Relaxed structures from a DFT study of interstitial H in amorphous In2O3 (in cells of 150 atoms)

They can include metastable forms and reference structures, such as a clean host or a free molecule. Learned potentials proposed many of the starting structures, and made any amorphous part.

A periodic cell (HIn60O90, charge +1), relaxed in r2SCAN:
151
Lattice="12.5495 0 0 0 12.5495 0 0 0 12.5495" pbc="T T T"
O 10.532 7.516 0.147
In 11.443 12.091 0.158
In 9.023 6.03 0.325
O 7.331 4.79 0.457
In 12.478 8.261 0.517
O 10.167 4.07 0.617
In 5.582 5.774 0.575
In 3.381 9.026 0.633
O 5.284 10.161 0.612
O 3.84 4.651 0.657
O 1.799 2.156 0.901
In 12.267 3.292 0.932
O 1.952 7.415 0.874
O 11.318 10.044 0.968
O 7.592 7.682 1.073
In 9.312 9.193 1.052
O 9.991 0.543 1.194
O 1.059 4.869 1.198
In 1.91 12.447 1.323
O 7.377 2.522 1.807
In 8.004 0.365 1.883
O 1.968 10.232 1.903
O 5.88 12.388 2.098
In 2.699 3.656 2.201
O 8.056 10.668 2.17
O 12.535 12.337 2.166
O 9.259 5.775 2.476
In 9.176 3.591 2.568
O 12.351 8.019 2.639
O 4.285 8.81 2.655
In 5.968 10.172 2.7
O 4.362 2.568 2.756
O 11.355 2.921 2.817
O 5.852 5.83 2.804
In 1.463 6.714 2.917
In 12.354 10.25 2.878
In 10.971 0.769 3.086
O 9.475 8.333 3.081
O 2.661 0.007 3.315
In 7.665 6.941 3.288
In 6.024 3.587 3.425
O 9.054 1.382 3.51
O 3.014 5.361 3.532
In 4.647 0.656 3.637
In 10.821 6.822 3.741
In 4.407 7.046 3.783
O 10.554 11.101 3.792
In 2.821 10.097 3.945
O 6.857 8.758 4.11
In 8.751 9.979 4.14
O 1.532 2.931 4.202
O 7.872 3.881 4.214
O 4.888 11.134 4.335
O 0.254 5.76 4.355
O 2.441 7.962 4.431
O 6.183 1.718 4.69
In 12.065 3.749 4.661
O 0.738 10.707 4.737
H 6.59 11.543 4.738
O 10.378 5.012 4.787
In 1.555 0.839 4.894
O 7.545 11.667 4.913
O 11.913 0.971 5.059
In 8.108 1.205 5.29
O 4.795 4.033 5.403
In 2.662 4.272 5.439
O 7.495 6.346 5.513
O 11.251 7.936 5.495
In 11.324 11.523 5.646
O 3.756 0.833 5.848
O 4.889 7.204 5.801
In 8.747 4.675 5.947
O 3.118 10.056 6.144
O 8.784 9.554 6.206
In 0.246 6.83 6.318
In 5.263 2.227 6.545
In 4.665 11.436 6.486
O 9.589 12.529 6.465
O 8.941 2.573 6.599
In 3.136 7.921 6.629
In 7.024 8.176 6.567
O 11.773 3.448 6.695
O 2.062 5.859 6.731
In 5.616 5.397 6.754
O 1.37 12.519 6.783
O 6.292 0.244 7.139
In 10.872 1.62 7.13
O 2.365 3.081 7.149
In 1.22 10.451 7.073
O 11.583 10.301 7.249
In 7.923 11.295 7.187
In 10.369 8.435 7.327
O 6.091 10.008 7.382
O 1.254 8.363 7.499
O 6.449 3.598 7.799
In 2.616 1.146 7.931
O 11.563 6.631 8.043
O 8.992 4.83 8.069
O 6.242 6.786 8.126
O 8.56 7.761 8.136
In 11.196 4.608 8.443
O 4.163 5.162 8.362
O 11.883 0.41 8.526
O 4.46 2.002 8.555
In 8.288 2.787 8.641
O 3.896 11.772 8.649
In 2.166 4.638 8.676
O 3.732 8.438 8.65
O 8.712 10.878 9.03
O 10.435 2.626 9.151
In 5.716 0.535 9.266
O 0.421 3.819 9.329
In 7.777 5.969 9.344
O 0.987 10.52 9.277
In 11.332 11.022 9.265
O 7.732 0.956 9.422
In 4.946 10.009 9.363
O 10.615 9 9.493
In 5.025 3.743 9.704
In 4.702 6.874 9.729
In 1.773 8.493 9.721
In 12.516 1.848 9.877
In 8.45 8.975 9.865
O 1.993 1.121 10.005
O 2.544 6.515 10.206
O 6.258 8.568 10.157
O 10.816 5.181 10.486
In 10.975 7.196 10.477
O 5.966 5.417 10.59
O 5.985 11.479 10.564
In 2.241 11.607 10.62
O 8.13 3.501 10.661
O 2.992 3.915 10.656
In 8.372 12.008 10.807
O 8.694 7.01 10.874
O 10.466 11.944 10.911
O 0.289 7.936 11.079
O 3.127 9.729 11.082
O 5.267 2.197 11.237
In 10.129 3.362 11.194
In 3.087 2.141 11.697
O 11.769 2.139 11.807
O 8.287 9.934 11.817
In 2.368 5.655 12.102
O 0.845 11.924 12.104
In 6.477 8.742 12.206
O 3.479 0.11 12.309
In 7.025 2.781 12.302
O 4.706 7.461 12.3
O 7.403 0.553 12.353
In 5.486 12.172 12.54

A periodic cell (HIn60O90, charge +1), relaxed in HSE06:
151
Lattice="12.5495 0 0 0 12.5495 0 0 0 12.5495" pbc="T T T"
O 10.512 7.509 0.143
In 11.424 12.029 0.171
In 8.993 6.043 0.335
O 7.302 4.811 0.43
In 12.455 8.228 0.522
O 10.172 4.1 0.603
In 5.576 5.796 0.637
O 5.282 10.161 0.633
O 3.838 4.686 0.669
In 3.375 9.023 0.663
O 1.819 2.17 0.904
In 12.258 3.311 0.928
O 1.935 7.419 0.891
O 11.314 10.013 0.982
O 7.588 7.689 1.067
In 9.297 9.184 1.056
O 9.999 0.515 1.191
O 1.063 4.859 1.179
In 1.894 12.473 1.349
O 7.416 2.528 1.782
In 8.007 0.364 1.866
O 1.996 10.255 1.94
O 5.885 12.401 2.098
In 2.713 3.666 2.191
O 8.05 10.661 2.174
O 12.52 12.312 2.172
In 9.174 3.601 2.541
O 9.237 5.777 2.48
O 12.345 8.016 2.637
O 4.291 8.794 2.674
In 5.964 10.174 2.709
O 4.375 2.599 2.776
O 11.34 2.923 2.81
O 5.852 5.835 2.832
In 1.455 6.722 2.93
In 12.363 10.242 2.888
In 10.97 0.761 3.084
O 9.466 8.325 3.083
O 2.648 0.092 3.319
In 7.663 6.947 3.298
O 9.05 1.342 3.503
In 6.035 3.583 3.456
O 2.996 5.36 3.532
In 4.646 0.67 3.628
In 10.814 6.838 3.759
In 4.388 7.033 3.795
O 10.566 11.075 3.805
In 2.818 10.07 3.96
O 6.867 8.763 4.109
In 8.755 9.979 4.131
O 1.51 2.951 4.233
O 7.891 3.861 4.201
O 0.235 5.777 4.349
O 4.864 11.142 4.313
O 2.436 7.95 4.437
In 12.05 3.775 4.649
O 6.184 1.717 4.698
O 0.75 10.678 4.74
H 6.599 11.549 4.729
O 10.371 5.04 4.799
In 1.554 0.867 4.916
O 7.548 11.661 4.908
O 11.922 0.937 5.047
In 8.111 1.197 5.281
O 4.795 4.032 5.418
In 2.668 4.263 5.444
O 7.494 6.338 5.507
O 11.267 7.953 5.497
In 11.335 11.516 5.644
O 4.862 7.177 5.8
O 3.78 0.831 5.855
In 8.742 4.662 5.937
O 3.13 10.042 6.143
O 8.793 9.55 6.193
In 0.259 6.849 6.313
In 4.673 11.437 6.461
O 9.596 12.522 6.46
In 5.267 2.224 6.551
O 8.914 2.56 6.603
In 3.145 7.922 6.649
In 7.042 8.166 6.554
O 11.734 3.426 6.662
O 2.049 5.84 6.727
In 5.602 5.393 6.769
O 1.399 12.513 6.788
O 6.317 0.228 7.122
In 10.847 1.615 7.141
O 2.41 3.054 7.15
In 1.237 10.447 7.071
In 7.934 11.278 7.166
In 10.374 8.435 7.321
O 6.097 9.992 7.339
O 11.602 10.313 7.253
O 1.276 8.363 7.512
O 6.439 3.595 7.794
In 2.652 1.12 7.941
O 11.55 6.624 7.993
O 8.972 4.832 8.056
O 6.234 6.805 8.098
O 8.559 7.779 8.128
In 11.195 4.61 8.405
O 4.155 5.162 8.374
O 11.867 0.423 8.542
O 4.487 1.982 8.575
In 8.28 2.798 8.649
O 3.944 11.753 8.586
In 2.178 4.604 8.659
O 3.738 8.447 8.675
O 8.613 10.87 9.042
O 10.43 2.648 9.13
In 5.742 0.501 9.226
O 0.424 3.806 9.261
In 7.772 5.997 9.309
In 4.996 10.006 9.3
O 1.007 10.525 9.286
In 11.382 11.017 9.271
O 7.728 0.97 9.438
O 10.606 9.009 9.473
In 5.019 3.739 9.714
In 4.707 6.87 9.725
In 1.79 8.498 9.761
In 12.529 1.864 9.863
In 8.449 8.974 9.87
O 1.998 1.092 10.002
O 2.571 6.537 10.249
O 6.252 8.569 10.165
O 10.859 5.202 10.436
O 5.991 5.419 10.522
In 10.96 7.21 10.477
O 5.937 11.479 10.562
O 8.159 3.471 10.68
O 2.979 3.903 10.654
In 2.218 11.597 10.678
O 8.707 7.002 10.847
In 8.375 12.012 10.802
O 10.464 11.885 10.912
O 0.263 7.955 11.079
O 3.059 9.723 11.146
In 10.153 3.417 11.171
O 5.256 2.249 11.279
In 3.089 2.132 11.693
O 11.79 2.217 11.773
O 8.28 9.921 11.82
In 2.373 5.659 12.114
O 0.826 11.964 12.134
In 6.466 8.755 12.209
O 3.473 0.111 12.323
O 7.39 0.53 12.347
In 7.031 2.788 12.297
O 4.725 7.47 12.346
In 5.476 12.162 12.543

A periodic cell (HIn60O90, charge -1), relaxed in r2SCAN:
151
Lattice="12.5495 0 0 0 12.5495 0 0 0 12.5495" pbc="T T T"
In 11.346 12.109 0.236
In 8.97 6.133 0.354
O 10.132 4.245 0.5
O 7.337 4.759 0.529
In 5.523 5.66 0.505
In 12.429 8.241 0.502
O 3.755 4.595 0.631
In 3.381 8.976 0.627
O 5.297 10.085 0.601
O 1.752 2.12 0.923
In 12.186 3.186 0.948
O 1.909 7.38 0.856
O 10.934 1.481 1.026
O 11.295 10 0.968
H 9.525 11.989 0.981
In 9.265 9.277 1.109
O 0.999 4.821 1.245
O 7.608 7.739 1.2
In 1.824 12.402 1.336
O 7.447 2.433 1.715
In 7.974 0.251 1.794
O 1.992 10.214 1.911
O 5.848 12.398 2.034
In 2.638 3.619 2.22
O 7.925 10.608 2.248
In 9.14 3.626 2.338
O 12.477 12.18 2.268
O 9.308 5.816 2.55
O 12.331 8 2.622
O 4.261 8.652 2.61
O 4.378 2.606 2.711
In 5.897 10.095 2.711
O 5.851 5.769 2.793
In 1.463 6.682 2.876
In 12.258 10.17 2.94
O 11.192 3.17 2.997
In 11.094 0.946 3.076
O 9.431 8.396 3.153
O 2.578 0.229 3.254
In 7.644 6.954 3.297
O 9.081 1.097 3.371
In 6.03 3.588 3.424
In 4.617 0.667 3.546
O 3.003 5.343 3.545
In 10.787 6.928 3.83
In 4.428 6.978 3.823
O 10.491 10.999 3.839
In 2.738 10.001 3.947
O 7.952 3.828 4.058
O 4.611 11.066 4.083
O 1.482 3 4.223
O 6.759 8.694 4.165
In 8.606 10.029 4.235
O 0.227 5.858 4.344
O 2.416 7.924 4.476
O 6.197 1.695 4.633
In 12.009 3.93 4.721
O 0.755 10.62 4.773
In 1.582 0.924 4.929
O 11.928 0.931 5.054
O 7.323 11.549 5.099
In 8.103 0.981 5.158
O 10.447 5.354 5.234
O 4.803 3.998 5.411
In 2.676 4.259 5.471
O 7.403 6.268 5.511
O 11.349 8.15 5.495
In 11.349 11.478 5.618
O 3.798 0.782 5.783
In 8.666 4.591 5.831
O 4.879 7.134 5.857
In 4.952 11.349 6.139
O 3.216 10.085 6.196
In 0.29 6.958 6.273
O 8.747 9.437 6.276
In 5.291 2.149 6.519
O 8.848 2.464 6.466
O 9.61 12.451 6.465
O 11.741 3.386 6.67
O 2.044 5.883 6.703
In 3.183 7.954 6.662
In 7.068 8.068 6.679
In 5.634 5.346 6.809
O 1.375 12.538 6.778
In 10.803 1.584 7.068
In 1.279 10.483 7.086
O 6.182 0.19 7.246
O 2.3 3.057 7.177
In 7.893 11.259 7.184
O 11.615 10.365 7.306
In 10.396 8.51 7.353
O 6.064 9.931 7.369
O 1.305 8.406 7.524
O 6.399 3.531 7.781
O 8.86 4.779 7.92
In 2.648 1.084 7.958
O 11.601 6.754 8.039
In 11.021 4.732 8.19
O 6.336 6.676 8.23
O 8.668 7.674 8.261
O 4.143 5.187 8.362
O 11.889 0.518 8.515
O 4.429 2.011 8.533
In 8.25 2.753 8.558
In 2.125 4.747 8.641
O 3.754 8.427 8.679
O 10.388 2.73 9.042
O 8.626 10.848 9.036
O 3.746 11.833 8.951
O 0.263 4.182 9.181
In 5.656 0.569 9.342
In 4.923 10.076 9.289
O 0.987 10.539 9.298
In 11.402 11.124 9.307
O 7.697 0.982 9.439
In 7.916 5.862 9.492
O 10.614 9.095 9.551
In 0.012 2.124 9.651
In 4.916 3.734 9.702
In 4.765 6.896 9.792
In 1.836 8.52 9.754
In 8.43 8.956 9.915
O 1.915 1.198 9.999
O 6.173 8.652 10.126
O 10.197 5.46 10.167
O 2.572 6.517 10.22
In 11.114 7.253 10.335
O 8.097 3.577 10.581
O 2.86 3.892 10.625
O 6 11.48 10.564
In 2.222 11.648 10.649
O 5.846 5.319 10.7
In 8.348 11.991 10.791
O 10.448 12.031 10.909
In 10.145 3.561 11.07
O 8.157 7.131 11.12
O 0.359 7.869 11.082
O 5.212 2.191 11.22
O 3.042 9.714 11.156
O 12.027 2.836 11.468
In 2.993 2.136 11.713
O 8.261 9.957 11.845
In 2.273 5.599 12.085
O 0.759 11.935 12.115
In 7.027 2.767 12.227
In 6.516 8.626 12.18
O 3.432 0.101 12.312
O 7.37 0.561 12.3
O 4.718 7.41 12.28
O 10.506 7.537 12.53
In 5.437 12.101 12.521

A periodic cell (HIn60O90, charge -1), relaxed in HSE06:
151
Lattice="12.5495 0 0 0 12.5495 0 0 0 12.5495" pbc="T T T"
In 11.367 12.087 0.225
In 8.944 6.144 0.328
O 10.16 4.296 0.454
In 5.521 5.649 0.475
In 12.411 8.219 0.51
O 7.322 4.746 0.55
O 5.279 10.104 0.64
O 3.744 4.639 0.662
In 3.366 8.976 0.669
O 1.781 2.132 0.917
In 12.189 3.19 0.911
O 1.885 7.381 0.885
H 9.547 11.954 0.935
O 11.014 1.459 1.007
O 11.303 9.983 0.977
In 9.265 9.28 1.101
O 0.999 4.802 1.235
O 7.609 7.745 1.157
In 1.82 12.416 1.36
O 7.724 2.351 1.552
In 8.015 0.23 1.753
O 2.004 10.235 1.952
O 5.869 12.434 2.041
In 2.65 3.623 2.217
O 7.92 10.597 2.242
In 9.136 3.697 2.288
O 12.476 12.167 2.289
O 9.276 5.842 2.518
O 12.324 7.991 2.628
O 4.418 2.667 2.74
O 4.25 8.679 2.654
In 5.891 10.127 2.734
O 5.833 5.807 2.831
In 1.456 6.684 2.902
In 12.28 10.166 2.947
O 11.164 3.175 2.968
In 11.103 0.971 3.054
O 9.404 8.384 3.142
O 2.595 0.328 3.245
In 7.627 6.982 3.257
O 9.105 0.932 3.401
In 4.638 0.708 3.539
In 5.941 3.714 3.592
O 2.994 5.345 3.562
In 10.773 6.949 3.828
In 4.409 6.998 3.848
O 10.517 10.9 3.874
O 7.921 3.803 4.01
In 2.748 9.986 3.968
O 4.594 11.102 4.081
O 1.468 3.011 4.245
O 6.759 8.697 4.153
In 8.607 10.029 4.225
O 0.228 5.861 4.367
O 2.412 7.917 4.494
O 6.186 1.723 4.676
In 11.988 3.943 4.681
O 0.782 10.617 4.779
In 1.582 0.93 4.936
O 11.935 0.916 5.035
In 8.089 0.972 5.143
O 10.401 5.333 5.132
O 7.313 11.541 5.107
O 4.777 4.014 5.465
In 2.644 4.266 5.488
O 7.367 6.235 5.524
O 11.35 8.127 5.499
In 11.347 11.489 5.613
O 3.814 0.78 5.808
In 8.654 4.569 5.788
O 4.864 7.128 5.879
In 4.955 11.36 6.13
O 3.233 10.081 6.205
In 0.312 6.976 6.277
O 8.739 9.425 6.261
O 8.816 2.453 6.453
O 9.607 12.449 6.468
In 5.286 2.136 6.562
O 11.683 3.389 6.614
O 2.044 5.877 6.726
In 3.197 7.967 6.697
In 7.073 8.051 6.665
O 1.397 12.542 6.781
In 5.621 5.352 6.854
In 10.779 1.589 7.06
In 1.29 10.488 7.08
O 2.342 3.048 7.19
In 7.893 11.24 7.163
O 6.18 0.165 7.271
In 10.397 8.509 7.338
O 6.056 9.908 7.339
O 11.628 10.371 7.292
O 1.324 8.417 7.531
O 6.389 3.53 7.793
O 8.874 4.772 7.873
In 2.668 1.069 7.973
O 11.598 6.748 7.994
In 11.039 4.73 8.159
O 8.661 7.688 8.234
O 6.339 6.674 8.254
O 4.144 5.187 8.404
O 11.867 0.526 8.504
In 8.248 2.761 8.55
O 4.443 1.993 8.575
In 2.138 4.723 8.651
O 3.754 8.428 8.72
O 10.378 2.739 9.019
O 8.523 10.832 9.04
O 3.734 11.809 8.962
O 0.275 4.135 9.117
In 4.957 10.074 9.244
O 0.996 10.538 9.301
In 11.442 11.116 9.291
In 5.677 0.555 9.359
In 7.97 5.88 9.424
O 7.697 1.012 9.476
O 10.588 9.101 9.513
In 0.007 2.109 9.64
In 4.906 3.732 9.741
In 4.766 6.896 9.819
In 1.84 8.52 9.793
In 8.403 8.946 9.907
O 1.904 1.182 9.995
O 10.246 5.475 10.102
O 6.16 8.646 10.152
O 2.568 6.518 10.262
In 11.085 7.285 10.343
O 8.114 3.618 10.558
O 2.854 3.876 10.643
O 5.954 11.462 10.563
In 2.233 11.632 10.667
O 5.783 5.324 10.753
In 8.364 11.977 10.782
O 10.462 11.971 10.895
In 10.161 3.61 11.035
O 8.204 7.099 11.062
O 0.327 7.886 11.08
O 5.23 2.213 11.25
O 2.973 9.698 11.225
O 12.017 2.85 11.435
In 2.986 2.113 11.701
O 8.257 9.934 11.837
In 2.273 5.6 12.11
O 0.781 11.95 12.134
In 7.08 2.747 12.187
In 6.487 8.673 12.2
O 3.439 0.105 12.317
O 7.346 0.489 12.267
O 4.731 7.436 12.343
O 10.494 7.541 12.523
In 5.432 12.099 12.531

A periodic cell (HIn60O90, charge +1), relaxed in r2SCAN:
151
Lattice="12.5495 0 0 0 12.5495 0 0 0 12.5495" pbc="T T T"
O 10.532 7.559 -0.001
In 11.415 12.09 0.161
In 9.028 6.112 0.339
O 10.168 4.126 0.537
O 7.375 4.785 0.511
In 5.556 5.681 0.5
In 12.441 8.286 0.524
O 3.782 4.609 0.645
In 3.398 9.018 0.638
O 5.322 10.131 0.58
O 1.728 2.19 0.889
In 12.236 3.314 0.92
O 1.934 7.434 0.899
O 11.268 10.052 1.003
O 9.982 0.587 1.195
O 1.012 4.907 1.21
In 9.265 9.229 1.168
O 7.611 7.746 1.252
In 1.871 12.461 1.311
O 7.365 2.523 1.772
In 7.988 0.399 1.868
O 1.949 10.251 1.919
O 5.86 12.433 2.056
In 2.644 3.643 2.218
O 12.489 12.352 2.158
O 8.04 10.72 2.271
In 9.141 3.621 2.456
O 9.392 5.821 2.458
O 12.301 8.046 2.645
O 4.276 8.763 2.642
In 5.936 10.263 2.638
O 4.343 2.589 2.727
O 11.289 2.971 2.81
O 5.804 5.819 2.768
In 1.4 6.698 2.894
In 12.352 10.279 2.888
In 10.936 0.794 3.104
O 9.37 8.364 3.25
O 2.613 0.18 3.25
In 7.675 6.79 3.323
In 5.995 3.589 3.396
O 9.007 1.405 3.529
O 2.942 5.336 3.541
In 4.628 0.679 3.605
In 4.319 6.97 3.736
In 10.799 6.891 3.831
O 10.565 11.111 3.846
In 2.79 10.033 3.941
O 7.828 4.186 4.023
O 6.754 8.745 4.027
O 1.484 2.972 4.226
O 4.691 11.089 4.157
In 8.719 10.077 4.269
O 0.212 5.796 4.365
O 2.397 7.937 4.457
O 6.209 1.75 4.654
In 12.007 3.801 4.66
H 6.085 8.642 4.723
O 0.78 10.712 4.739
In 1.556 0.875 4.888
O 10.368 5.116 4.941
O 11.909 0.988 5.049
O 7.425 11.526 5.108
In 8.07 0.972 5.285
O 4.766 4.047 5.413
In 2.637 4.252 5.49
O 7.494 6.416 5.574
O 11.316 8.011 5.561
In 11.412 11.533 5.674
O 3.787 0.811 5.809
O 4.916 7.22 5.754
In 8.653 4.619 5.894
O 3.217 10.084 6.184
In 4.901 11.385 6.244
In 0.319 6.902 6.307
O 8.798 9.416 6.319
In 5.276 2.211 6.517
O 8.865 2.503 6.494
O 9.652 12.469 6.529
O 11.758 3.44 6.694
O 2.074 5.877 6.741
In 3.205 7.95 6.654
In 5.602 5.416 6.779
O 1.359 12.544 6.772
In 7.23 8.057 6.962
In 10.845 1.618 7.107
In 1.319 10.486 7.111
O 6.241 0.223 7.201
O 2.268 3.092 7.225
In 7.929 11.242 7.22
O 11.655 10.339 7.303
In 10.463 8.489 7.416
O 6.105 9.934 7.393
O 1.321 8.401 7.518
O 6.419 3.586 7.751
In 2.624 1.125 7.947
O 8.925 4.795 7.978
O 11.666 6.682 8.118
In 11.079 4.668 8.324
O 6.372 6.634 8.271
O 4.143 5.215 8.361
O 8.771 7.638 8.395
O 11.913 0.5 8.546
O 4.44 2.027 8.521
In 8.248 2.76 8.556
In 2.112 4.718 8.707
O 3.787 8.431 8.668
O 3.798 11.829 8.873
O 10.399 2.689 9.111
O 8.657 10.815 9.073
In 5.675 0.575 9.302
In 4.952 10.065 9.343
O 1.028 10.545 9.3
In 11.425 11.102 9.304
O 7.717 0.977 9.425
O 0.275 4.072 9.425
In 7.927 5.807 9.587
O 10.698 9.067 9.585
In 4.95 3.756 9.676
In 12.536 2.005 9.828
In 4.772 6.902 9.8
In 1.861 8.531 9.751
O 1.956 1.206 10.019
In 8.535 8.955 10.031
O 6.22 8.64 10.146
O 2.58 6.532 10.215
O 10.248 5.396 10.316
In 11.188 7.203 10.362
O 8.069 3.583 10.576
O 2.921 3.929 10.637
O 6.021 11.513 10.563
In 2.284 11.661 10.626
O 5.862 5.333 10.713
In 8.345 12.008 10.802
O 10.445 11.971 10.908
In 10.094 3.438 11.121
O 0.408 7.885 11.121
O 3.113 9.738 11.135
O 5.239 2.204 11.21
O 8.175 7.126 11.172
In 3.059 2.18 11.715
O 11.742 2.251 11.742
O 8.283 9.977 11.914
In 2.345 5.689 12.11
O 0.822 11.919 12.091
In 6.532 8.62 12.208
O 3.466 0.145 12.322
O 7.395 0.59 12.336
In 7.009 2.795 12.255
O 4.709 7.425 12.299
In 5.475 12.16 12.512

A periodic cell (HIn60O90, charge +1), relaxed in HSE06:
151
Lattice="12.5495 0 0 0 12.5495 0 0 0 12.5495" pbc="T T T"
O 10.52 7.546 0
In 11.415 12.026 0.16
In 9.002 6.123 0.34
O 10.171 4.154 0.531
O 7.355 4.798 0.493
In 5.558 5.699 0.511
In 12.421 8.243 0.529
O 5.314 10.144 0.602
O 3.784 4.659 0.661
In 3.389 9.015 0.669
O 1.748 2.207 0.886
In 12.234 3.332 0.914
O 1.914 7.436 0.919
O 11.273 10.018 1.011
O 10.002 0.54 1.184
O 1.018 4.9 1.197
O 7.614 7.758 1.226
In 9.257 9.231 1.162
In 1.865 12.475 1.323
O 7.424 2.526 1.742
In 8.003 0.4 1.846
O 1.969 10.269 1.953
O 5.869 12.451 2.058
In 2.664 3.655 2.204
O 12.487 12.321 2.156
O 8.034 10.716 2.268
In 9.149 3.643 2.443
O 9.35 5.831 2.461
O 12.295 8.035 2.648
In 5.929 10.287 2.644
O 4.367 2.626 2.742
O 4.277 8.755 2.662
O 11.285 2.965 2.797
O 5.822 5.826 2.795
In 1.397 6.704 2.917
In 12.368 10.267 2.893
In 10.948 0.782 3.089
O 2.606 0.269 3.244
O 9.359 8.366 3.249
In 7.669 6.835 3.313
In 6.007 3.598 3.433
O 9.018 1.34 3.517
O 2.936 5.338 3.54
In 4.625 0.701 3.594
In 4.317 6.959 3.746
In 10.788 6.899 3.84
O 10.586 11.081 3.857
O 7.853 4.096 4.045
O 6.745 8.769 4.022
In 2.792 10.006 3.955
O 4.668 11.108 4.141
O 1.473 2.988 4.254
In 8.729 10.093 4.257
O 0.203 5.806 4.373
O 2.403 7.927 4.464
In 12.005 3.814 4.646
O 6.202 1.739 4.673
H 6.077 8.665 4.71
O 0.794 10.686 4.743
In 1.561 0.894 4.904
O 10.357 5.11 4.9
O 11.925 0.961 5.032
O 7.439 11.533 5.108
In 8.077 0.979 5.27
O 4.764 4.039 5.437
In 2.64 4.25 5.497
O 7.502 6.41 5.547
O 11.315 7.993 5.57
In 11.422 11.535 5.671
O 3.804 0.806 5.818
O 4.893 7.187 5.762
In 8.665 4.616 5.884
O 3.232 10.075 6.188
In 4.904 11.388 6.218
In 0.326 6.909 6.319
O 8.797 9.414 6.301
In 5.277 2.198 6.533
O 8.842 2.492 6.508
O 9.659 12.467 6.523
O 11.709 3.432 6.664
O 2.063 5.86 6.745
In 3.215 7.952 6.672
In 5.585 5.401 6.802
O 1.389 12.536 6.776
In 7.243 8.04 6.933
In 10.821 1.617 7.117
In 1.33 10.48 7.108
O 6.229 0.19 7.215
O 2.3 3.075 7.225
In 7.93 11.23 7.196
O 11.667 10.345 7.297
In 10.458 8.493 7.406
O 6.101 9.912 7.353
O 1.34 8.401 7.52
O 6.406 3.579 7.763
In 2.641 1.113 7.96
O 8.915 4.798 7.965
O 11.652 6.682 8.097
In 11.08 4.669 8.308
O 6.367 6.642 8.251
O 4.138 5.213 8.382
O 8.76 7.655 8.374
O 4.453 2.01 8.544
O 11.896 0.511 8.551
In 8.242 2.771 8.566
In 2.125 4.689 8.699
O 3.786 8.44 8.691
O 3.797 11.809 8.905
O 10.39 2.703 9.102
O 8.56 10.808 9.075
In 5.684 0.558 9.301
In 4.994 10.066 9.29
O 1.039 10.541 9.302
In 11.465 11.098 9.299
O 7.705 0.999 9.447
O 0.286 4.049 9.364
In 7.918 5.818 9.56
O 10.675 9.078 9.558
In 4.943 3.754 9.698
In 12.536 2.009 9.819
In 4.771 6.903 9.8
In 1.87 8.533 9.788
O 1.947 1.192 10.015
In 8.516 8.955 10.02
O 6.205 8.637 10.159
O 10.288 5.402 10.276
O 2.596 6.544 10.255
In 11.164 7.224 10.351
O 8.086 3.592 10.584
O 2.916 3.918 10.643
O 6.001 11.51 10.569
In 2.289 11.647 10.646
O 5.86 5.348 10.693
In 8.347 12.01 10.791
O 10.447 11.917 10.9
In 10.107 3.483 11.109
O 8.21 7.115 11.135
O 0.377 7.894 11.114
O 5.236 2.237 11.24
O 3.047 9.726 11.2
In 3.047 2.162 11.7
O 11.757 2.326 11.715
O 8.28 9.966 11.908
In 2.347 5.696 12.127
O 0.823 11.954 12.1
In 7.022 2.799 12.249
In 6.517 8.655 12.213
O 3.468 0.149 12.329
O 7.391 0.574 12.328
O 4.73 7.446 12.342
In 5.472 12.161 12.517
